Computed values

Formula, Symmetry, Case, Method, Remark, Formation energy (EF = Eg/2) [eV]
cubic perovskite cesium calcium fluoride, -, "F-site vacancy, in the growth that favours it most", r²SCAN with HSE06 band edges, -, -1.27
Lu5GaS9, P-1, "Mg on Lu's site, site 2i at 0.25 0.49 0.01, in the growth that favours it most", r²SCAN with HSE06 band edges, further charges may be stable, 0.45
monoclinic CaB5O8(OH)·H2O, "P21/c, #14", "B-site Be, site 4e at 0.09 0.15 0.55, in the growth that favours it most", r²SCAN+rVV10 with HSE06 band edges, further charges may be stable, 0.42
beta-gallium(II) sulfide, -, "S-site Cl, in the growth that favours it most", r²SCAN+rVV10 with HSE06 band edges, -, 1.14